{"compound": "Co3Fe", "space_group": "Pm-3m", "method": "PBE", "elastic Debye temperature [K]": 472.0}
{"compound": "YTaO4 (yttrium tantalate)", "space_group": "I41md", "method": "PBE", "elastic Debye temperature [K]": 439.1}
{"compound": "Ga7PAs5Sb", "space_group": "R3m", "method": "PET-OMAD-S (machine-learned potential)", "elastic Debye temperature [K]": 305.0}
{"compound": "SbB3O6", "space_group": "C2", "method": "PBEsol", "elastic Debye temperature [K]": 446.5}
{"compound": "fcc nickel", "method": "PBE", "elastic Debye temperature [K]": 484.9, "experiment": "Debye temperature 390 K (295 K)"}
{"compound": "AgTl", "space_group": "P4/mmm", "method": "r²SCAN", "remark": "doubtful: it relaxed to a cell whose proportions differ from the given one's by over 8%", "elastic Debye temperature [K]": 46.56}
{"compound": "ordered Ga0.4Al0.6Sb0.4As0.6", "space_group": "Cm", "method": "PET-OMat-S (machine-learned potential)", "elastic Debye temperature [K]": 312.9}
{"compound": "ordered Nb0.5Ta0.5Si", "space_group": "P4/mmm", "method": "PBE", "elastic Debye temperature [K]": 366.9}